{"compound": "perovskite BaTiO3", "system": "(110) film at 0% biaxial strain, space group R3m, pseudocubic axes a ≤ b", "method": "PBEsol on r2SCAN+rVV10 geometries", "remark": "not checked against measurements", "avg. O Born effective charge (BEC, aa component) [e]": -2.98, "bb component of the Born effective charge tensor averaged over O sites [e]": -2.98, "average c-axis Born charge of oxygen [e]": -2.99}
{"compound": "(001)-oriented TiO₂/SnO₂ superlattice in the rutile structure", "system": "3 and 1 cation planes in turn, stress-free, space group Imma, the ideal rutile cell's axes a ≤ b", "method": "PBEsol on r2SCAN+rVV10 geometries", "remark": "not checked against measurements", "avg. O Born effective charge (BEC, aa component) [e]": -2.78, "bb component of the Born effective charge tensor averaged over O sites [e]": -2.78, "average c-axis Born charge of oxygen [e]": -3.29}
{"compound": "Ruddlesden-Popper phase Sr₃Zr₂O₇", "system": "(001) film at 0% biaxial strain, space group Cmc21, the ideal Ruddlesden-Popper cell's axes a ≤ b", "method": "PBEsol on r2SCAN+rVV10 geometries", "remark": "not checked against measurements", "avg. O Born effective charge (BEC, aa component) [e]": -2.71, "bb component of the Born effective charge tensor averaged over O sites [e]": -2.71, "average c-axis Born charge of oxygen [e]": -2.64}
{"compound": "Ruddlesden-Popper phase Sr₂HfO₄", "system": "fully relaxed, space group P42/ncm, axes of the ideal Ruddlesden-Popper cell with a ≤ b", "method": "PBEsol on r2SCAN+rVV10 geometries", "remark": "not checked against measurements", "avg. O Born effective charge (BEC, aa component) [e]": -2.60, "bb component of the Born effective charge tensor averaged over O sites [e]": -2.60, "average c-axis Born charge of oxygen [e]": -2.55}